crystal  space group  functional  remark  result
K2PdF3Cl  Amm2  r2SCAN  doubtful  CBM effective mass 1.69 m_0
Al2Ti2O7  C2/m  HSE06  -  calculated E_g (direct) 4.936 eV